CaRh3InGe (space group P-6m2) by hybrid DFT (HSE06) (remark: without LO-TO splitting) → top zone-centre optical mode 270 cm^-1
ordered Hg0.25Mg0.75Te0.5Se0.5 (space group Cmm2) by DFT (r2SCAN) → electron effective mass m* 0.16 mₑ
Fe5SiAs (space group P4/mmm), -3% biaxial strain in the (001) plane by DFT (PBEsol) → magnetization M 1.29 μB per atom
BaPdTe (space group F-43m) by PET-OMat-S (machine-learned potential) → frequency of the lowest Γ-point optical mode (negative values denote imaginary frequencies) 32.23 cm^-1
ZrIr2Li (space group P4/mmm), same cell size and shape as ZrIr2Zn by vdW-DF2 → near-Fermi-level density of states (DOS, window half-width ≈ 0.2 eV) 0.650 states/eV per atom
TiCu4Al3 (space group I4/mmm) by DFT (PBEsol) → formation energy -0.23 eV atom⁻¹
Cu3BiS2Te2 (space group Cmm2) by DFT (PBEsol) → frequency of the lowest Γ-point optical mode (negative values denote imaginary frequencies) -48.48 cm^-1
CsSrInI6 (space group P312) by optB88-vdW (remark: doubtful: it relaxed to a cell whose proportions differ from the given one's by over 8%) → Hill-averaged shear modulus G_H 2.66 GPa, Hill-averaged Young's modulus 7.37 GPa, elastic constant C11 19.99 GPa, elastic constant C12 14.16 GPa, elastic constant C13 8.01 GPa